Zr8NO2 [P-3m1, #164] was studied in r²SCAN, where its unit-cell parameter a equals 6.806 Å, its lattice parameter c equals 5.092 Å, its mass per unit volume equals 6.307 g/cm^3, its mean nearest-neighbor separation equals 2.144 Å and its separation of the closest pair of atoms equals 2.082 Å.